interstitial Co in amorphous CaMgSi₂O₆, charge +3, Fermi level at mid-gap, mean over cells' lowest sites; HSE06 on r²SCAN geometries (remark: not checked against measurements; a learned potential made the glass); solution energy (against a free Co atom): -1.61 eV